- baddeleyite-type hafnium(IV) oxide, Mg_Hf-H_i, net spin 1 μB at charge 0 and 0 μB at charge -1: DD-r²SCAN (remark: one charge is never the lowest (negative U); such values missed their lab check) effective phonon energy (charge 0, along the 0/-1 configuration coordinate) 28 meV, relaxation energy (charge -1, from the geometry of charge 0) 1.66 eV, Huang Rhys factor (charge -1, from the geometry of charge 0) 48, effective phonon energy (charge -1, along the 0/-1 configuration coordinate) 31 meV, emission width at 0 K (electron capture at charge 0) 0.60 eV